Calculations on gaseous PBr⁻ (doublet, anion of: phosphorus monobromide) with ωB97X-D3(BJ) yield a P–Br distance of 2.307 Å.